formula & space group & method & spin splitting between the valence band edges [eV] & E$_{CBM}$(opposite spin) − E$_{CBM}$ [eV] \\
\hline
RuKCs$_2$Cl$_6$ & Fm$\bar{3}$m, cubic & r²SCAN+rVV10 & 0.36 & 1.20 \\
Mg2Am3Sb3O14 & R-3m & r²SCAN & 2.81 & 0.41 \\
PuSrCsBr$_6$ & P$\bar{3}$1c, trigonal & r²SCAN+U & 1.21 & 1.71 \\
PuRb$_2$O$_2$Br$_4$ & C2/m, monoclinic & r²SCAN+U & 0.12 & 0.33 \\
Pb2YbSbO6 & C2/m & r²SCAN & 0.04 & 1.98 \\
Pu$_3$HgTl$_4$O$_{12}$ & C2/m, monoclinic & r²SCAN+U & 0.30 & 0.74 \\
C$_{14}$H$_{32}$B$_2$MnO$_{18}$ & P$\bar{1}$, triclinic & r²SCAN+rVV10 & 1.80 & 0.00 \\
C$_9$H$_{10}$CuN$_6$O & P$\bar{1}$, triclinic & r²SCAN+rVV10 & 0.21 & 0.29 \\
C$_{24}$H$_{26}$Cl$_2$CoN$_4$O$_{16}$ & P$\bar{1}$, triclinic & r²SCAN+rVV10 & 0.46 & 0.26 \\
La2UPuN6 & P21/c & r²SCAN & 0.19 & 0.56 \\
BaVS$_2$O$_8$ & R$\bar{3}$, rhombohedral & r²SCAN+U & 3.18 & 0.23 \\
YbRbFr$_2$F$_6$ & Fm$\bar{3}$m, cubic & r²SCAN & 0.97 & 3.39 \\